First-principles data

PbO, 2D slab, +6% in-plane uniaxial strain perpendicular to the shortest lattice vector, other dimensions fixed; HSE06; IP 5.05 eV
K6NbVSe8 in R3; PBEsol; mean atomic volume 30.9 Å3/atom